Computed values

formula, space group, system, theory, remark, highest zone-center phonon frequency [cm⁻¹]
TiW, Cmmm, +2% biaxial strain in the (010) plane, PET-OMAD-S (machine-learned potential), without LO-TO splitting, 224